{"compound": "Sn_3 cluster on the clean TaC(100) surface", "system": "lowest-energy isomer identified, without surface reaction", "method": "RPBE", "remark": "the same calculation in r2SCAN+rVV10 missed its lab check", "E_b/n relative to isolated adatoms (positive = attractive) [eV]": 0.06, "E_detach (one atom to an isolated adatom) [eV]": 0.03, "average energy per atom needed to remove all atoms of the cluster from the surface to vacuum as free atoms [eV]": 2.92}
{"compound": "single Ta adatom at a close-packed step of Nb(110)", "method": "DFT-PBEsol", "remark": "the same calculation in r2SCAN+rVV10 missed its lab check on barriers", "energy barrier for adatom hops across the upper terrace [eV]": 0.348, "migration barrier along the step bottom, by hopping [eV]": 0.466, "downhill hopping barrier across the step, from the upper edge [eV]": 1.820, "Schwoebel barrier for hopping over the step edge (descent saddle less terrace saddle) [eV]": 1.258, "activation energy for step descent via the exchange mechanism, starting at the upper edge [eV]": 0.232, "Ehrlich–Schwoebel barrier for exchange (step-descent saddle energy minus terrace saddle energy) [eV]": -0.330}